Q: What does r²SCAN+rVV10 give for shcherbinaite (V2O5) (remark: doubtful: it includes the strain energy of another functional's geometry)?
A: The formation energy from the elements is -2.5 eV per atom.
In the lab, it shows a formation enthalpy of -1551.3 kJ/mol (298 K).

Q: What does PBEsol give for SrIrNi in Imma?
A: The formation energy from the elements is -0.2 eV per atom.

Task: estimate the r2SCAN result for In2AlGaSe4 in I-42m.
Answer: formation energy from the elements -0.7 eV per atom

Task: estimate the PBEsol result for Y2Sc2GaN5 in Immm.
Answer: formation energy from the elements -1.5 eV per atom

Q: What does r2SCAN give for YCuAl2 in Cmcm?
A: The formation energy from the elements is -0.5 eV per atom.

Task: estimate the SevenNet-l3i5 (machine-learned potential) result for RbPtF6 in R-3m.
Answer: formation energy from the elements -1.8 eV per atom

Q: What does PBEsol give for V3RuN in Pm-3m?
A: The formation energy from the elements is -0.7 eV per atom.

Task: estimate the r²SCAN+rVV10 result for Al2CO in P-4m2 (remark: doubtful: it includes the strain energy of another functional's geometry).
Answer: formation energy from the elements -1.5 eV per atom